Simulation summary

Formula, Symmetry, Theory, Volume [Å³ per atom]
Bi3AlO6, R3, DFT-LDA, 13.9